Simulation summary

Q: What does GGA-PBEsol give for tetragonal Fr₂MnI₅Cl (I4mm)?
A: The E_f is -1.12 eV per atom.